Calculated properties

Calculations on Fm-3m Ir(111) on Pnma ScAlO3(100) with r2SCAN+rVV10 with HSE06 band edges (remark: this method failed a lab check: a barrier's change between two metals on one substrate) yield an n-SBH of 2.86 eV and a p-SBH of 3.67 eV.

With r2SCAN+rVV10, we obtain for a tetragonal CaMoO4(001)/stannite Ag2ZnSnS4(001) junction a separation work of 0.510 J/m², a shortest interfacial contact distance of 2.51 angstrom and a dipole-induced potential shift at the interface of -0.149 eV.

With r2SCAN+rVV10, we obtain for a rhombohedral TlBiTe2(10-14)/trirutile MgSb2O6(100) junction a separation work of 0.810 J/m², a shortest interfacial contact distance of 2.33 angstrom and a dipole-induced potential shift at the interface of -1.47 eV.

With r2SCAN+rVV10, we obtain for a Pu2C3-type Y2C3(110)/orthorhombic BaPdS2(110) junction a shortest interfacial contact distance of 2.56 angstrom and a dipole-induced potential shift at the interface of 0.389 eV.

Calculations on cubic PbS(100) on PbFCl-type LaSF(001), coincidence cell 2 with r2SCAN+rVV10 with HSE06 band edges yield a valence-band edge of PbS above that of LaSF of 2.11 eV and a conduction-band edge of PbS above that of LaSF of 0.200 eV.

With HSE06 with r2SCAN's spin-orbit shift, we obtain for monolayer GaS stacked on monolayer ZnPS3 a computed E_g(ZnPS3) of 3.43 eV and a computed E_g(GaS) of 3.30 eV.

Calculations on the Cu(Ag) solid solution with r2SCAN yield a change in stacking fault energy per unit solute concentration of -1.00 mJ/m² per at.%, a γ_SF of the pure metal of 51.1 mJ/m² and an excess volume per solute atom of 6.21 Å^3.

With r2SCAN+rVV10 with HSE06 band edges, we obtain for rhombohedral CdCN2(01-12) on trigonal SrMg2N2(10-11) a valence-band edge of CdCN2 above that of SrMg2N2 of -0.880 eV and a conduction-band edge of CdCN2 above that of SrMg2N2 of -0.228 eV.